First-principles data

rev-vdW-DF2 run on FeSe [P4/nmm], sheet, 3 layers (remark: doubtful) finished: average nearest-neighbor distance = 2.299 Å, thickness t measured between outermost atomic centres = 13.82 Å, average interlayer distance d = 5.502 Å